{"compound": "V_O with 2 added H near the a-La2O3/a-HfO2 interface", "system": "distance from interface 1 into the amorphous HfO2: 0.5 Å", "method": "r²SCAN", "remark": "one site in one model; not checked against measurements", "binding energy (positive if bound) relative to 2 separate atoms of interstitial H 3.5 Å into the amorphous HfO2 (Fermi level at the CBM of amorphous La2O3) [eV]": 0.49}